Simulation summary

Task: estimate the PBEsol on HSE06 geometries result for F on O's site next to Ti on Zr's site in monoclinic ZrO2 (space group P21/c) (charge 0, spin 1/2, on the O site with 3 Zr at a mean 2.09 Å, about C1 symmetry, nucleus: O with 1 Ti at 2.08 Å and 3 Zr at 2.14 to 2.24 Å, 2.08 Å from the atom with the most spin).
Answer: ¹⁷O isotropic hyperfine coupling constant 2.52 MHz, A_dip(¹⁷O) (A∥ = A_iso + 2A_dip) -3.59 MHz and atomic spin population (Voronoi partitioning) 0.025 electrons

Q: What does DD-PBE0 on HSE06 geometries give for Ga on Al's site next to La on Al's site in alpha-Al2O3 (space group R-3c) (charge +2, spin 1, about C1 symmetry, nucleus: O with 4 Al at 1.85 to 2.00 Å, 2.51 Å from the atom with the most spin)?
A: The ¹⁷O isotropic hyperfine coupling constant is -4.19 MHz, the A_dip(¹⁷O) (A∥ = A_iso + 2A_dip) is -4.26 MHz, the ¹⁷O NQCC is 1.93 MHz and the atomic spin population (Voronoi partitioning) is 0.045 electrons.

Q: What does r2SCAN on HSE06 geometries give for the point defect Pd_Hf in monoclinic HfO2 (space group P2_1/c) (charge +1, spin 1/2, about C1 symmetry, nucleus: O with 3 Hf at 2.04 to 2.18 Å, 2.72 Å from the atom with the most spin) (remark: in a test radical the isotropic part was over 25% off the all-electron value)?
A: The ¹⁷O isotropic hyperfine coupling constant is -13.5 MHz and the A_dip(¹⁷O) (A∥ = A_iso + 2A_dip) is -12.4 MHz.